tetragonal LaC2 (I4/mmm), (001) surface, 13.1 Å film by GGA-PBEsol -> average nearest-neighbour interatomic distance 1.712 angstrom, slab thickness d between the centres of the outermost atoms 11.02 angstrom, minimum interatomic distance 1.289 angstrom
L10 PtNi(110) surface, d$_{slab}$ = 17.1 Å by GGA-PBEsol -> average nearest-neighbour interatomic distance 2.581 angstrom, slab thickness d between the centres of the outermost atoms 15.13 angstrom, minimum interatomic distance 2.538 angstrom
Heusler ZrCu2Al (Fm-3m), (110) surface, 8.7 Å film by GGA-PBEsol -> average nearest-neighbour interatomic distance 2.629 angstrom, slab thickness d between the centres of the outermost atoms 6.623 angstrom, minimum interatomic distance 2.623 angstrom
AlN (aluminum nitride), (11-20)-oriented slab, ≈8 Å thick, Al → In substitution at the outermost Al sites by GGA-PBE -> average nearest-neighbour interatomic distance 1.940 angstrom, distance between the outermost atomic planes 6.682 angstrom, first-neighbor distance from a substitutional site to the film's host atoms 2.144 angstrom
GaInSb$_2$(11-20) surface (P3m1), d$_{slab}$ = 8.9 Å by GGA-PBEsol -> average nearest-neighbour interatomic distance 2.679 angstrom, slab thickness d between the centres of the outermost atoms 7.521 angstrom, minimum interatomic distance 2.614 angstrom
Tl2O (R-3m), sheet, 4 layers by PBE+D3(BJ) -> average nearest-neighbour interatomic distance 2.557 angstrom, distance between the outermost atomic planes 22.01 angstrom, mean interlayer spacing ⟨d⟩ 6.320 angstrom
WC-type niobium nitride(11-20) surface (P-6m2), d$_{slab}$ = 8.9 Å by GGA-PBE -> average nearest-neighbour interatomic distance 2.159 angstrom, slab thickness d between the centres of the outermost atoms 7.215 angstrom, minimum interatomic distance 2.057 angstrom
cuprite copper(I) oxide(111) surface, d$_{slab}$ = 4.9 Å by GGA-PBEsol -> average nearest-neighbour interatomic distance 1.819 angstrom, slab thickness d between the centres of the outermost atoms 3.896 angstrom, minimum interatomic distance 1.798 angstrom